compound  symmetry  case  method  remark  ionization potential [eV]
CuPrSrSe3(101) surface  #62  -  r²SCAN  4f levels left out  4.90
rubidium cadmium tribromide (RbCdBr3)  #62  (110) surface  r²SCAN  -  6.42
Al2BaSb2O7(0001) surface  #155  -  r²SCAN  -  4.84
La2OSeF2(10-14) surface  #166  -  r²SCAN  -  5.20
TiLa2CaO6(111) surface  #14  -  r²SCAN  -  5.73
Mg3BeS4  I-42m  (102) surface  r²SCAN  -  6.54
Al2TeSe2(110) surface  #109  -  r²SCAN  -  5.62
Ag3LaS3(0001) surface  #148  -  r²SCAN  -  5.59
VAgRb2Se4(001) surface  #70  -  r²SCAN+rVV10  -  4.49
Ga2CuAsTe2(001) surface  #119  -  r²SCAN  -  4.66
ZnBa2As2(010) surface  #72  -  r²SCAN+rVV10  -  2.77
Rb3BAs2  C2/c  (11-1) surface  r²SCAN  -  2.99
Sn2BF7(001) surface  #62  -  r²SCAN+rVV10  -  6.93
CaCu2V2O8  P21/c  (001) surface  r²SCAN+U  -  5.50
In2SbP(110) surface  #122  -  r²SCAN  -  5.07
calcite-type GaBO3  R-3c  (10-14) surface  r²SCAN  -  7.77